Q: What does r2SCAN+U give for MgFeF4 (magnesium iron fluoride) in P-1, #2?
A: The electron density of states mass is 4.7 m_e, the effective density of conduction states at 300 K is 2.5e+20 per cm³, the distance to the next conduction band of its spin is 0.10 eV, the distance to the conduction bottom of the other spin is 0.09 eV, the hole density of states mass is 26 m_e and the effective density of valence states at 300 K is 3.3e+21 per cm³.

Task: estimate the r2SCAN+U shifted to the HSE06 gap result for NaFeP2O6F2 in P21/c.
Answer: refractive index at 589 nm (at 44° from a) 1.65, refractive index at 589 nm (along b) 1.65 and refractive index at 589 nm (at 38° from c) 1.66